DFT results

| crystal | case | theory | remark | ¹⁷⁷Hf isotropic hyperfine parameter a_iso [MHz] | axial hyperfine constant b of hafnium-177 with A∥ = a + 2b [MHz] |
|---|---|---|---|---|---|
| m-HfO2 | H_i-C_O, charge 0, spin 1/2, on the O site with 3 Hf at a mean 2.08 Å, about C1 symmetry, nucleus: Hf with 6 O at 2.08 to 2.21 Å, 1 C at 2.18 Å and 1 H at 2.24 Å, 2.18 Å from the atom with the most spin | PBEsol on HSE06 geometries | this charge is never the stable one; the isotropic part lacks core polarization | 22.1 | 3.51 |